reaction Mo(C6H6)(CO)3(g) + 3/2 H2O2(g) → Mo(s) + C6H6(g) + 3 CO2(g) + 3/2 H2(g) | CCSD(T) with measured sublimation enthalpies | reaction enthalpy at 298 K -5.79 eV